Within LDA, Nb₂ScYO₈ (space group I4̄) (remark: doubtful: it includes the strain energy of another functional's geometry) is found to have a formation energy referenced to the I41/a phases of YNbO₄ and ScNbO₄ of 13.13 meV atom⁻¹.